- ordered Si₁.₅Ge₀.₅C (Cm, No. 8), biaxially strained by +1.5% in the (001) plane, cell otherwise fixed: GGA-PBEsol density of states N(E) averaged over approximately EF ± 0.4 eV 0.148 states/eV per atom, strain-induced change in total energy 5.044 meV atom⁻¹, average in-plane stress (σxx + σyy)/2 (tensile > 0) 4.478 GPa
- AlBAs₂ (P3m1, No. 156), keeping the GaBAs₂ lattice: HSE03 theoretical smallest direct gap 0.700 eV
- Al6PAs5 (P3m1): LDA V/N 22 A^3/atom
- SnS₂ (tin sulfide) (Fd-3m, No. 227): GGA-PBEsol V/N 24 A^3/atom
- ordered In₀.₅Sc₀.₅N (C2/m, No. 12): PET-OMat-S (machine-learned potential) V/N 12 A^3/atom
- Ni₂AsBr (P-6m2, No. 187), at 5 gigapascals: r²SCAN density of states N(E) averaged over approximately EF ± 0.2 eV 0.737 states/eV per atom, Fermi-surface average of vF 3.160 10⁵ m/s
- Ti2TaNbCo8 (R3m), +4.5% uniaxial strain along [11-20], other dimensions held: MACE-MPA-0 (machine-learned potential) strain-induced change in total energy 22.70 meV atom⁻¹, tension-positive uniaxial stress 12.27 GPa
- Fe-Co-Ni compound Fe₂CoNi₂ (I4mm, No. 107): GGA-PBEsol (remark: doubtful) density of states N(E) averaged over approximately EF ± 0.2 eV 0.995 states/eV per atom, spin polarisation near the Fermi level -59.66 %
- Sr-Ca-Au-Hg compound Sr₃Ca₃Au₂Hg₂ (Amm2, No. 38), (001) biaxial strain, ε = +2%: GGA-PBEsol longest Sr–X distance (X = first-shell neighbor) 3.930 Å, strain perpendicular to the (001) plane -1.895 %
- Zr₄WSi₅ (zirconium tungsten silicide) (R-3m, No. 166), at 6 gigapascals: r2SCAN+SOC density of states N(E) averaged over approximately EF ± 0.2 eV 0.293 states/eV per atom
- Zn7S4Se3 (R3m), +1.5% biaxial strain in the (0001) plane, other dimensions held: GGA-PBE theoretical smallest direct gap 1.200 eV
- InBNP (P3m1), -2.4% biaxial strain in the (0001) plane: GGA-PBE strain-induced change in total energy 15.70 meV atom⁻¹, average in-plane stress (σxx + σyy)/2 (tensile > 0) -7.625 GPa
- rock-salt AlN, keeping the TiN lattice: GGA-PBE theoretical E_gap 3.3 eV [measured: unstrained AlN (hexagonal): band gap = 6.2 eV (300 K, direct)]
- TiCoCl₆ (titanium cobalt chloride) (R3, No. 146): rVV10 E_f -1.4 eV atom⁻¹
- ZrVSi (zirconium vanadium silicide) (P4/nmm, No. 129), shear strain of +4.5% between the [001] and [100] directions: GGA-PBE ⟨dNN⟩ 2.585 Å, smallest first-neighbour distance of vanadium 2.522 Å, longest V–X distance (X = first-shell neighbor) 2.623 Å
- ordered Zr₀.₂₅Ti₀.₇₅O₂ (P3m1, No. 156): HSEsol theoretical E_gap 4.9 eV
- SrPbHf₂O₆ (strontium lead hafnium oxide) (P4/mmm, No. 123): HSE06@PBE theoretical smallest direct gap 4.685 eV
- NaGe₅ (sodium germanide) (P-42₁m, No. 113): PBEsol+D3(BJ) (remark: doubtful: it includes the strain energy of another functional's geometry) E_f 0.0 eV atom⁻¹
- ordered Bi₂S₁.₅Te₁.₅, two-dimensional structure, +0.8% in-plane biaxial strain: GGA-PBEsol ⟨dNN⟩ 2.847 Å, thickness between the outermost atoms 7.719 Å, smallest first-neighbour distance of sulfur 2.699 Å, longest S–X distance (X = first-shell neighbor) 3.184 Å
- WMo₃S₄Se₄ (P3m1, No. 156), (0001) biaxial strain, ε = +1%: r2SCAN+rVV10 electron band mass 0.57 m0
- SnGe₂Si₃N₈ (Pm, No. 6), at 5 gigapascals: r²SCAN (remark: doubtful) orientationally averaged effective hole mass (harmonic average) 1.776 m0
- TiNbO4 (P-4m2), at 1.5 GPa: PW91 net spin moment 0.1 Bohr magnetons per atom
- HfTa₂NbO₈ (hafnium tantalum niobium oxide) (Imm2, No. 44), -3% strain applied along the [010] axis: rSCAN density of states N(E) averaged over approximately EF ± 0.4 eV 0.303 states/eV per atom
- K₂TiAs₂ (potassium titanium arsenide) (Ibam, No. 72): PET-OMAD-S (machine-learned potential) bulk modulus 23 GPa
- Hf2TiWSi8 (C222): GGA-PBEsol density of states N(E) averaged over approximately EF ± 0.4 eV 0.305 states/eV per atom
- TaTe₂ (tantalum telluride) (R-3m, No. 166), -3% strain applied along the [11-20] axis: PBE+D3(BJ) (remark: without LO-TO splitting) maximum zone-center phonon frequency (no LO-TO splitting) 223 cm-1
- GeSi₂N₄ (Pm, No. 6), (100) biaxial strain, ε = +0.75%: GFN1-xTB (tight binding) V/N 12 A^3/atom
- Pt4Ni2Ge3 (Amm2): PET-OMat-S (machine-learned potential) E_f -0.3 eV atom⁻¹
- H₂PbNi₂As₂O₁₀ (C2/m, No. 12), keeping the H₂PbRu₂As₂O₁₀ lattice: GGA-PBE ⟨dNN⟩ 1.638 Å, average distance from the Ni site to its 6 nearest neighbors 2.019 Å
- W-Nb compound WNb (Cmmm, No. 65): GGA-PBEsol V/N 16 A^3/atom
- NaMnH₄ (sodium manganese hydride) (Cmmm, No. 65): GGA-PBEsol E_f 0.1 eV atom⁻¹
- Sr₂AlFeO₆ (strontium aluminum iron oxide) (P4/mmm, No. 123): rVV10 density of states N(E) averaged over approximately EF ± 0.2 eV 0.260 states/eV per atom, spin polarisation near the Fermi level -25.94 %, largest single-site spin moment (m_max) 2.369 μB